r2SCAN meta-GGA run on SiC in P6_3mc, 6H, uniaxial tensile stress along [10-10] finished: length of the most stretched Si–C bond at 12.5% tensile strain = 2.080 Å, length of the most stretched Si–C bond at 15% tensile strain = 2.144 Å, length of the most stretched Si–C bond at 17.5% tensile strain = 2.226 Å, length of the most stretched Si–C bond at 18.8% tensile strain = 2.277 Å, length of the most stretched Si–C bond at 20% tensile strain = 2.336 Å